r²SCAN+D3 predicts that Mg(OH)2·H2O [P21, #4] has an enthalpy of formation of -1.56 eV/atom.
r²SCAN+rVV10 predicts that NaBe(CO3)(OH) [P21] has a magnetic moment of 0.00 μB per atom.